| Formula | Method | Remark | Forward barrier Ea,fwd, referenced to the adsorbed reactant [eV] |
|---|---|---|---|
| the reaction Al(CH3)(Cp)* → Al(CH3)* + (Cp)* on Al/Co-terminated CoAl(110) | rev-vdW-DF2 | this method missed its lab check | 0.54 |